DFT results

CsRb2At3 (P-3m1) by LDA → formation energy per atom -1.6 eV/atom